Calculated properties

When LaCrC2 [Amm2] (at 2 GPa) is calculated with rSCAN, the net magnetization is 0.43 Bohr magnetons per atom. When Co$_3$Mo [P-6m2, #187] is calculated with OFR2, the net magnetization is 1.02 Bohr magnetons per atom.